Simulation summary

| Formula | Symmetry | Method | 46 component of the elastic stiffness tensor in Voigt notation [GPa] |
|---|---|---|---|
| Hg₂WO₄ | C2/c | r²SCAN | -0.3 |